[vdW-DF2] Ga₄CoSc₅ (space group P4/mmm): net magnetic moment μ = 0.06 μB per atom